| formula | space group | case | theory | remark | γ_surf [J/m2] |
|---|---|---|---|---|---|
| Mg2Zn3S4Se (100) surface | #119 | 5.8 Å thick layer | r2SCAN | - | 0.59 |
| FrTlCl3 (110) surface | #225 | 7.8 Å thick layer | HISS | doubtful: it includes the strain energy of another functional's geometry | 0.10 |
| CoAgAl2 (100) surface | #119 | 5.5 Å thick layer | r2SCAN | - | 1.69 |
| Mn2AlO6 (10-10) surface | #162 | 4.1 Å thick layer | PBEsol | doubtful | 2.07 |
| Ta3Mn (110) surface | #123 | 8.8 Å thick layer | HISS+SOC | doubtful: it includes the strain energy of another functional's geometry | 3.42 |
| Ba2TaO4 (001) surface | #139 | 6.6 Å thick layer | PBEsol | - | 0.45 |
| Cu2HgSiS3Se | Cm | (010) surface, 7.8 Å film | PBEsol | - | 0.49 |
| Au6Cu7 (10-11) surface | #166 | 8.4 Å thick layer | EAM (force field) | - | 1.43 |
| Hf2Al (100) surface | #140 | 16.9 Å thick layer | r2SCAN+rVV10+SOC | doubtful: it includes the strain energy of another functional's geometry | 2.40 |
| CrTiSiN | R3m | (11-20) surface, 5.8 Å film | r2SCAN | - | 1.71 |
| Pd3Ni2 (010) surface | #15 | 13.1 Å thick layer | HSE06 | doubtful: it includes the strain energy of another functional's geometry | 1.52 |
| MgNi2Ga (110) surface | #123 | 4.1 Å thick layer | LDA | doubtful: it includes the strain energy of another functional's geometry | 1.49 |
| Au9Sn (010) surface | #12 | 4.2 Å thick layer | PET-OMat-S (machine-learned potential) | - | 0.77 |
| CoNi2Au3Sn6 (100) surface | #12 | 19.0 Å thick layer | r2SCAN+rVV10 | doubtful: it includes the strain energy of another functional's geometry | 1.41 |
| CoRuP2 (001) surface | #11 | 11.5 Å thick layer | optPBE-vdW | doubtful: it includes the strain energy of another functional's geometry | 1.66 |
| Ta8Au | I4/mmm | (001) surface, 3.4 Å film | HISS | doubtful: it includes the strain energy of another functional's geometry | 3.03 |